First-principles data

Within PBE0-D3(BJ), gaseous GaEt3(NMe3) is found to have a dipole moment of 4.17 D, a HOMO energy, E_HOMO of -6.22 eV, a theoretical HOMO–LUMO gap of 5.83 eV, a vibrational zero-point energy of 833.6 kJ mol⁻¹, a standard molar entropy at 298 K of 558 J/(mol K) and an ω of the strongest IR band (harmonic) of 3017 cm^-1. gaseous Mo(CH2CHCH2)(CH3O)(CO)2 was studied in ωB97X-D3(BJ), where its dipole moment equals 3.18 D. gaseous Ti(nBu)(NMe2)3 was studied in PBE0-D3(BJ), where its dipole moment equals 1.32 D, its HOMO energy, E_HOMO equals -6.07 eV, its theoretical HOMO–LUMO gap equals 5.65 eV, its vibrational zero-point energy equals 960.7 kJ mol⁻¹, its standard molar entropy at 298 K equals 632 J/(mol K) and its ω of the strongest IR band (harmonic) equals 2972 cm^-1. gaseous YCl2(OEt) (name: dichloro(ethoxo)yttrium) was studied in ωB97M-V without VV10//ωB97X-D3(BJ), where its dipole moment equals 3.28 D. gaseous BrF (name: bromine monofluoride) was studied in ωB97M-V without VV10//ωB97X-D3(BJ), where its dipole moment equals 1.44 D. gaseous GaHBr (name: bromohydridogallium) was studied in ωB97M-V without VV10//ωB97X-D3(BJ), where its dipole moment equals 1.99 D. gaseous GeCl4(py) (name: tetrachloro(pyridine)germanium) was studied in ωB97M-V without VV10//ωB97X-D3(BJ), where its dipole moment equals 7.26 D. Within PBE0-D3(BJ), gaseous In(nBu)Cl2 is found to have a dipole moment of 4.38 D, a HOMO energy, E_HOMO of -8.10 eV, a theoretical HOMO–LUMO gap of 6.51 eV, a vibrational zero-point energy of 325.3 kJ mol⁻¹, a standard molar entropy at 298 K of 446 J/(mol K) and an ω of the strongest IR band (harmonic) of 360 cm^-1. Within scalar-relativistic r2SCAN, an isolated pair of neutral Sc and Cu atoms (lowest electronic state found, positive if the Cu end is positive) is found to have a dipole moment at a separation of 1.1 Å of -5.63 D, a dipole moment at a separation of 1.2 Å of -5.31 D, a dipole moment at a separation of 1.3 Å of -5.06 D, a dipole moment at a separation of 1.4 Å of -4.97 D, a dipole moment at a separation of 1.5 Å of -4.97 D and a dipole moment at a separation of 1.6 Å of -5.04 D. gaseous Nb(O)H (name: hydridooxoniobium) was studied in ωB97M-V without VV10//ωB97X-D3(BJ), where its dipole moment equals 4.62 D. Within PBE0-D3(BJ), gaseous ZnCl(SMe) is found to have a dipole moment of 2.15 D, a HOMO energy, E_HOMO of -7.12 eV, a theoretical HOMO–LUMO gap of 5.88 eV, a vibrational zero-point energy of 105.8 kJ mol⁻¹, a standard molar entropy at 298 K of 344 J/(mol K) and an ω of the strongest IR band (harmonic) of 493 cm^-1. Within ωB97X-D3(BJ), gaseous CH2CHCH2SiH2SiH3 is found to have a dipole moment of 0.81 D. gaseous In2(dmap)2(Me)4 (from the crystal with space group P21/c, 4 formula units per primitive cell, an ordered model of a disordered crystal) was studied in rev-vdW-DF2, where its dipole moment equals 0.00 D, its mean In-O bond length equals 2.229 Å, its mean In-C bond length equals 2.176 Å and its mean In-N bond length equals 2.639 Å. gaseous SiCl(NH2)2 (name: diamidochlorosilicon) was studied in ωB97M-V without VV10//ωB97X-D3(BJ), where its dipole moment equals 2.19 D. Within ωB97X-D3(BJ), gaseous MoH(OSi(OSiH3)3)(CO)5 is found to have a dipole moment of 2.55 D. a two-atom system of uncharged Rh and Hg in free space (lowest electronic state found, positive if the Hg end is positive) was studied in scalar-relativistic r2SCAN, where its dipole moment at a separation of 2.6 Å equals 0.50 D.